[TASK] Mg₄ZnHgAs₄ (P3m1, no. 156), [0001] axis strained uniaxially by -3%: strong optical absorption onset E_onset at 10 μm⁻¹ = 2.270 eV, reflectance (589 nm) = 32.97 %, 589 nm refractive index = 3.677, k (589 nm) = 0.256, 193 nm refractive index = 1.712, k (193 nm) = 2.654
[hybrid DFT (HSE06)] InGa₆P₄Sb₃ (Cm, no. 8): strong optical absorption onset E_onset at 10 μm⁻¹ = 2.299 eV, reflectance (589 nm) = 35.31 %, 589 nm refractive index = 3.905, k (589 nm) = 0.301, 193 nm refractive index = 1.378, k (193 nm) = 2.837
[DFT (PBEsol)] CaSiF₆ (R3̄, no. 148), [0001] axis strained uniaxially by +2%: strong optical absorption onset E_onset at 10 μm⁻¹ = 8.820 eV, reflectance (589 nm) = 2.790 %, 589 nm refractive index = 1.401, k (589 nm) = 0.000, 193 nm refractive index = 1.489, k (193 nm) = 0.000
[DD-RSH-CAM+SOC] C₄O₆ (P2₁/c, no. 14): strong optical absorption onset E_onset at 10 μm⁻¹ = 7.518 eV, reflectance (589 nm) = 5.427 %, 589 nm refractive index = 1.607, k (589 nm) = 0.000, 193 nm refractive index = 1.811, k (193 nm) = 0.000
[rev-vdW-DF2] HgSnSeTe (P63mc): strong optical absorption onset E_onset at 10 μm⁻¹ = 1.325 eV, reflectance (589 nm) = 39.61 %, 589 nm refractive index = 3.805, k (589 nm) = 1.454, 193 nm refractive index = 1.200, k (193 nm) = 1.825
[hybrid DFT (HSE06)] B20 RuGe (P2₁3, no. 198), [001] axis strained uniaxially by +1.5% (remark: doubtful): strong optical absorption onset E_onset at 10 μm⁻¹ = 0.652 eV, reflectance (589 nm) = 50.14 %, 589 nm refractive index = 4.831, k (589 nm) = 2.180, 193 nm refractive index = 2.694, k (193 nm) = 2.711
[DFT (r2SCAN)] Ba3As2S8 (P-3m1), -0.75% biaxial strain in the (0001) plane: strong optical absorption onset E_onset at 10 μm⁻¹ = 3.386 eV, reflectance (589 nm) = 19.36 %, 589 nm refractive index = 2.569, k (589 nm) = 0.063, 193 nm refractive index = 2.395, k (193 nm) = 1.760
[DFT (r2SCAN)] Ge₃SeTe₂ (I4/mmm, no. 139): strong optical absorption onset E_onset at 10 μm⁻¹ = 0.598 eV, reflectance (589 nm) = 74.86 %, 589 nm refractive index = 3.496, k (589 nm) = 5.950, 193 nm refractive index = 1.347
[Hartree-Fock] CaNbVO₆ (P1̄, no. 2), P1̄ site ordering, fraction of unlike pairs = 67%: strong optical absorption onset E_onset at 10 μm⁻¹ = 12.94 eV, reflectance (589 nm) = 6.203 %, 589 nm refractive index = 1.663, k (589 nm) = 0.000, 193 nm refractive index = 1.734, k (193 nm) = 0.000
[DD-r2SCANH] Pb₂ZrSnO₆ (P4/mmm, no. 123): strong optical absorption onset E_onset at 10 μm⁻¹ = 4.738 eV, reflectance (589 nm) = 16.18 %, 589 nm refractive index = 2.346, k (589 nm) = 0.000, 193 nm refractive index = 2.477, k (193 nm) = 1.480
[PBE0-1/3] Ir8Te5S7 (P1), +1.2% biaxial strain in the (001) plane: strong optical absorption onset E_onset at 10 μm⁻¹ = 2.220 eV, reflectance (589 nm) = 42.37 %, 589 nm refractive index = 4.716, k (589 nm) = 0.251, 193 nm refractive index = 2.052, k (193 nm) = 2.349
[hybrid DFT (HSE06)] SiSn (P3m1, no. 156) (remark: doubtful: the k-mesh, or the interpolation on it, may be too coarse): strong optical absorption onset E_onset at 10 μm⁻¹ = 2.254 eV, reflectance (589 nm) = 40.27 %, 589 nm refractive index = 4.450, k (589 nm) = 0.319, 193 nm refractive index = 0.877, k (193 nm) = 2.649
[DFT (r2SCAN)] Cs₂Cu₂SnTe₄ (C222, no. 21): strong optical absorption onset E_onset at 10 μm⁻¹ = 1.760 eV, reflectance (589 nm) = 23.81 %, 589 nm refractive index = 2.746, k (589 nm) = 0.620, 193 nm refractive index = 1.686, k (193 nm) = 2.046
[DFT (r2SCAN)] HfZrSi2C4 (P3m1): strong optical absorption onset E_onset at 10 μm⁻¹ = 1.249 eV, reflectance (589 nm) = 26.84 %, 589 nm refractive index = 2.793, k (589 nm) = 0.940, 193 nm refractive index = 2.682, k (193 nm) = 2.099
[M06-HF] AgNaIn₂Te₄ (I4̄2m, no. 121): strong optical absorption onset E_onset at 10 μm⁻¹ = 6.125 eV, reflectance (589 nm) = 11.68 %, 589 nm refractive index = 2.038, k (589 nm) = 0.000, 193 nm refractive index = 2.697, k (193 nm) = 0.270
[DFT (PBEsol)] As₄GeS₈ (F4̄3m, no. 216), at p = 4.5 GPa: strong optical absorption onset E_onset at 10 μm⁻¹ = 1.544 eV, reflectance (589 nm) = 38.73 %, 589 nm refractive index = 4.223, k (589 nm) = 0.535, 193 nm refractive index = 1.344, k (193 nm) = 2.312
[hybrid DFT (HSE06)] LiSbS₂ (Pnma, no. 62), at p = 3 GPa: strong optical absorption onset E_onset at 10 μm⁻¹ = 2.759 eV, reflectance (589 nm) = 25.88 %, 589 nm refractive index = 3.071, k (589 nm) = 0.000, 193 nm refractive index = 1.684, k (193 nm) = 2.075
[DD-RSH-CAM] gamma-Si3N4 (Fd-3m): strong optical absorption onset E_onset at 10 μm⁻¹ = 7.874 eV, reflectance (589 nm) = 12.72 %, 589 nm refractive index = 2.109, k (589 nm) = 0.000, 193 nm refractive index = 2.414, k (193 nm) = 0.013; vs observed: Si3N4 (amorphous): refractive index 2.02 (at 633 nm)
[hybrid DFT (HSE06)] paratellurite (TeO₂), under biaxial strain of +3% in the (001) plane: strong optical absorption onset E_onset at 10 μm⁻¹ = 4.557 eV, reflectance (589 nm) = 12.98 %, 589 nm refractive index = 2.126, k (589 nm) = 0.000; vs observed: unstrained TeO2 (paratellurite, P41212): refractive index 2.41 (single crystal)
[hybrid DFT (HSE06)] NaLi₂AcP₂ (P3̄m1, no. 164), [0001] axis strained uniaxially by +1.6%: strong optical absorption onset E_onset at 10 μm⁻¹ = 2.179 eV, reflectance (589 nm) = 31.70 %, 589 nm refractive index = 3.533, k (589 nm) = 0.377, 193 nm refractive index = 2.086, k (193 nm) = 2.501
[DFT (PBEsol)] Li₂CuSbS₄ (Pc, no. 7): strong optical absorption onset E_onset at 10 μm⁻¹ = 1.486 eV, reflectance (589 nm) = 18.42 %, 589 nm refractive index = 2.276, k (589 nm) = 0.655, 193 nm refractive index = 1.980, k (193 nm) = 1.787
[DFT (r2SCAN)] PbZrSe₃ (Pm3̄m, no. 221): strong optical absorption onset E_onset at 10 μm⁻¹ = 1.313 eV, reflectance (589 nm) = 49.94 %, 589 nm refractive index = 3.510, k (589 nm) = 2.776, 193 nm refractive index = 1.093, k (193 nm) = 1.462
[hybrid DFT (HSE06)] Zn₃Pb₅Se₄Te₄ (Cm, no. 8), same cell size and shape as Zn₃Hg₅Se₄Te₄: strong optical absorption onset E_onset at 10 μm⁻¹ = 1.467 eV, reflectance (589 nm) = 39.04 %, 589 nm refractive index = 4.038, k (589 nm) = 1.055, 193 nm refractive index = 1.360, k (193 nm) = 2.051
[SCAN+rVV10] LaSn2TaO6 (Fm-3m): strong optical absorption onset E_onset at 10 μm⁻¹ = 2.792 eV, reflectance (589 nm) = 25.34 %, 589 nm refractive index = 3.013, 193 nm refractive index = 1.506, k (193 nm) = 1.601